DFT results

We ran DFT-HSE06 on LaSi2TaO8 [I-4] and found that its calculated Eg^dir is 4.787 eV.